DFT results

orthorhombic ordered CdSb0.5As0.5 in No. 29 (temperature: 300) was studied in r²SCAN+rVV10, where its r2SCAN Boltzmann-transport lattice thermal conductivity κl along the best-conducting direction at room temperature equals 1.11 W/m-K, its average LTC at room temperature excluding isotope scattering, from r2SCAN Boltzmann transport calculations equals 0.95 W/m-K, its four-phonon scattering rate of heat-carrying phonons normalized to their total rate at room temperature (Boltzmann equation, r2SCAN functional) equals 17.8 %, its κ-weighted median phonon MFP (r2SCAN, BTE, 300 K) equals 43.0 nm, its lattice thermal conductivity κa at room temperature from r2SCAN BTE calculations equals 0.84 W/m-K and its κph(300 K) parallel to b from the Peierls–Boltzmann equation at the r²SCAN level equals 0.89 W/m-K.
Within r²SCAN+rVV10, tetragonal silver magnesium tin telluride Ag2MgSnTe4 in No. 82 (temperature: 300) is found to have a r2SCAN Boltzmann-transport lattice thermal conductivity κl along the best-conducting direction at room temperature of 1.08 W/m-K, an average LTC at room temperature excluding isotope scattering, from r2SCAN Boltzmann transport calculations of 1.06 W/m-K, a four-phonon scattering rate of heat-carrying phonons normalized to their total rate at room temperature (Boltzmann equation, r2SCAN functional) of 30.8 %, a κ-weighted median phonon MFP (r2SCAN, BTE, 300 K) of 62.0 nm, a lattice thermal conductivity κa at room temperature from r2SCAN BTE calculations of 1.04 W/m-K and a κph(300 K) parallel to b from the Peierls–Boltzmann equation at the r²SCAN level of 1.04 W/m-K.
Within DFT-r2SCAN, beta-HfB2O5 (temperature: 300) is found to have a r2SCAN Boltzmann-transport lattice thermal conductivity κl along the best-conducting direction at room temperature of 15.77 W/m-K, an average LTC at room temperature excluding isotope scattering, from r2SCAN Boltzmann transport calculations of 13.26 W/m-K, a four-phonon scattering rate of heat-carrying phonons normalized to their total rate at room temperature (Boltzmann equation, r2SCAN functional) of 2.4 %, a κ-weighted median phonon MFP (r2SCAN, BTE, 300 K) of 132.0 nm, a lattice thermal conductivity κa at room temperature from r2SCAN BTE calculations of 13.99 W/m-K and a κph(300 K) parallel to b from the Peierls–Boltzmann equation at the r²SCAN level of 11.84 W/m-K.
Within DFT-r2SCAN, In5Ga2N7 in P31 (temperature: 300) is found to have a r2SCAN Boltzmann-transport lattice thermal conductivity κl along the best-conducting direction at room temperature of 39.11 W/m-K, an average LTC at room temperature excluding isotope scattering, from r2SCAN Boltzmann transport calculations of 39.02 W/m-K, a four-phonon scattering rate of heat-carrying phonons normalized to their total rate at room temperature (Boltzmann equation, r2SCAN functional) of 3.7 %, a κ-weighted median phonon MFP (r2SCAN, BTE, 300 K) of 392.6 nm, a lattice thermal conductivity κa at room temperature from r2SCAN BTE calculations of 38.41 W/m-K and a κph(300 K) parallel to b from the Peierls–Boltzmann equation at the r²SCAN level of 38.41 W/m-K.